Calculated properties

| Formula | Space group | Case | Method | Remark | Result |
|---|---|---|---|---|---|
| tetragonal IrO₂ | P4₂/mnm, #136 | iron substitutional on oxygen | optB86b-vdW on r2SCAN geometries | not checked against measurements | defect formation energy of dissolved Fe, chemical potentials set by bulk Fe and O₂ 4.58 eV |
| TiSi2 | Cmcm | La on Si's site, the lowest of the inequivalent sites | optB86b-vdW on r2SCAN geometries | not checked against measurements | solution energy of La relative to bulk La and bulk Si 3.59 eV |
| VSi2 | P6222 | He trapped at a vacancy of Si, He next to 7 Si and 5 V, including the vacancy's formation, He taken from He gas, removed Si referred to the pure element | PBEsol on rescaled r2SCAN geometries | not checked against measurements | energy of solution ΔE_sol (ZPE not included) 4.40 eV; ZPE-corrected solution energy (ZPE from r2SCAN) 4.49 eV |
| NiSi2 | Fm-3m | Co on Si's site | optB86b-vdW on r2SCAN geometries | not checked against measurements | solution energy of Co relative to bulk Co and bulk Si -0.18 eV |
| hexagonal Pd₂Si | P6̄2m, #189 | platinum substitutional on palladium, most favorable crystallographically distinct site, rich conditions limited only by the pure elements or spontaneous vacancies, no other intermetallics or compounds included | PBEsol on r2SCAN geometries | not checked against measurements | dissolution energy of Pt from bulk Pt (Pd-rich) -0.04 eV; dissolution energy of Pt from bulk Pt (Si-rich) -1.19 eV |
| tetragonal Ti₂N | P4₂/mnm, #136 | palladium substitutional on titanium | RPBE on r2SCAN geometries | not checked against measurements | solution energy of Pd relative to bulk Pd and bulk Ti 2.62 eV |
| tetragonal Nb₄N₃ | I4/mmm, #139 | nickel interstitial | DFT-r2SCAN | not checked against measurements | solution energy of Ni relative to bulk Ni 2.06 eV |
| hexagonal NbB₂ | P6/mmm, #191 | germanium substitutional on boron | optB86b-vdW on r2SCAN geometries | not checked against measurements | solution energy of Ge relative to bulk Ge and bulk B 4.56 eV |
| amorphous Y2Si2O7 | - | one H2O molecule, at one cell's lowest site, centred 2.37 Å from the nearest atom of the undisturbed glass, closest contact H to O 1.75 Å | PBE0-D3(BJ) on r2SCAN+rVV10 geometries | not checked against measurements; a learned potential made the glass; for the intact gas, which may also react with the glass | energy of solution from the gas phase (negative if energetically favourable) -1.09 eV |
| amorphous As2Se3 | - | one CH4 molecule, at one cell's lowest site, centred 2.63 Å from the nearest atom of the undisturbed glass, closest contact H to Se 2.70 Å | r2SCAN on r2SCAN+rVV10 geometries | not checked against measurements; a learned potential made the glass | energy of solution from the gas phase (negative if energetically favourable) 0.28 eV |
| an extra Pt atom in amorphous Si3N4 | - | charge 0, mean over cells' lowest sites | PBEsol on r2SCAN geometries | not checked against measurements; a learned potential made the glass; the guest binds to a flaw of the glass in some cells; the glass settled further in some cells | solution energy relative to bulk Pt 1.30 eV; insertion energy relative to an isolated Pt atom -5.11 eV |
| hexagonal TaSi₂ | P6₂22, #180 | chromium substitutional on silicon | PBEsol on r2SCAN geometries | not checked against measurements | solution energy of Cr relative to bulk Cr and bulk Si 2.01 eV |
| cubic HfN | Fm3̄m, #225 | beryllium substitutional on nitrogen, element-rich limits at μi = μi(pure element) or where a vacancy formation energy reaches zero, other compounds neglected | RPBE on r2SCAN geometries | not checked against measurements | dissolution energy of Be from bulk Be (Hf-rich) 1.11 eV; dissolution energy of Be from bulk Be (N-rich) 1.88 eV |
| orthorhombic ZrSi₂ | Cmcm, #63 | tantalum interstitial | optB86b-vdW on r2SCAN geometries | not checked against measurements | solution energy of Ta relative to bulk Ta 2.79 eV |
| extra Ag atom in H-free amorphous silicon oxycarbide with 9% C | - | q = +1, EF = Eg/2 above the VBM, average of the lowest-energy sites of all cells | DFT-r2SCAN | not checked against measurements; the glass is a bond-switching model | solution energy relative to bulk Ag 1.76 eV; insertion energy relative to an isolated Ag atom -1.11 eV |
| TiSi₂O₆ with an amorphous structure | - | one CH4 molecule, most stable site in a single supercell, center 3.2 Å from the nearest unperturbed host atom, shortest guest–host distance d(H–O) = 2.72 Å | PBE0-D3(BJ) on r2SCAN+rVV10 geometries | not checked against measurements; a learned potential made the glass | energy of solution from the gas phase (negative if energetically favourable) -0.39 eV |
| trigonal Nb₂N | P3̄1m, #162 | rhodium substitutional on nitrogen, most favorable crystallographically distinct site, rich conditions limited only by the pure elements or spontaneous vacancies, no other intermetallics or compounds included | optB86b-vdW on r2SCAN geometries | not checked against measurements | dissolution energy of Rh from bulk Rh (Nb-rich) 3.48 eV; dissolution energy of Rh from bulk Rh (N-rich) 6.63 eV |
| Ru2Al3 | I4/mmm | Os on Al's site, the lowest of the inequivalent sites | optB86b-vdW on r2SCAN geometries | not checked against measurements | solution energy of Os relative to bulk Os and bulk Al 2.58 eV |
| cubic PtAl₂ | Fm3̄m, #225 | lanthanum substitutional on platinum, element-rich limits at μi = μi(pure element) or where a vacancy formation energy reaches zero, other compounds neglected | RPBE on r2SCAN geometries | not checked against measurements | dissolution energy of La from bulk La (Pt-rich) 3.50 eV; dissolution energy of La from bulk La (Al-rich) 0.86 eV |
| cubic NiAl | Pm3̄m, #221 | lanthanum substitutional on nickel | PBEsol on r2SCAN geometries | not checked against measurements; may not be converged with the cell's size | solution energy of La relative to bulk La and bulk Ni 5.72 eV |
| hexagonal Ta₅N₆ | P6₃/mcm, #193 | cadmium substitutional on tantalum, most stable of the symmetry-inequivalent sites | optB86b-vdW on r2SCAN geometries | not checked against measurements | solution energy of Cd relative to bulk Cd and bulk Ta 3.47 eV |
| hexagonal Ru | P6₃/mmc, #194 | sulfur interstitial, most stable position, S coordination: 6 Ru, S source: S₂(g) | RPBE on rescaled r2SCAN geometries | not checked against measurements; the small cell strains the interstitial, raising its energy | energy of solution ΔE_sol (ZPE not included) 3.37 eV; ZPE-corrected solution energy (ZPE from r2SCAN) 3.43 eV |
| additional Sc atom dissolved in a-SiC:H (42% H) | - | q = +1, EF = Eg/2 above the VBM, average of the lowest-energy sites of all cells | PBEsol on r2SCAN geometries | not checked against measurements; the glass is a bond-switching model; the glass settled further in some cells | solution energy relative to bulk Sc 0.53 eV; insertion energy relative to an isolated Sc atom -4.00 eV |
| amorphous Ru₇₂B₂₈ with one added Re atom | - | starting positions at the largest voids, after relaxation, mean over sites | RPBE on r2SCAN geometries | not checked against measurements; a learned potential made the glass | solution energy relative to bulk Re 0.89 eV; solution energy at the easiest hop's saddle against bulk Re 2.60 eV |